DFT results

r2SCAN meta-GGA predicts that monoclinic PbThO3 (P21/m) has a density ρ of 9.13 g/cm³, a decomposition energy ΔEd (compound minus competing phases) of 74 meV/atom and a cohesive energy of 6.40 eV/atom.
Experiment gives CaMnF6 (R-3) a density of 3.07 g/cm³ (LiSbF6 type, powder, X-ray density). r²SCAN+U predicts that CaMnF6 (R-3) has a density ρ of 3.13 g/cm³ and a decomposition energy ΔEd (compound minus competing phases) of -39 meV/atom.
DFT (PBE) predicts that rhombohedral AgB6S3 (R-3) has a density ρ of 3.74 g/cm³, a decomposition energy ΔEd (compound minus competing phases) of 41 meV/atom and a cohesive energy of 5.09 eV/atom.
r²SCAN+rVV10 predicts that orthorhombic GeReF8 (Amm2) has a density ρ of 5.70 g/cm³ and a cohesive energy of 4.25 eV/atom.